1. NaBiS2 (R-3m), (11-20) surface, 8.0 Å film: PBEsol electron affinity 2.99 eV
2. HfSe6TaZr, I incorporated on the Se sublattice (ISe) (next to 2 Ta and 1 Zr) in a sheet, 1 of 18 replaced: r2SCAN density of states within about 0.4 eV of the Fermi level 0.264 states/eV per atom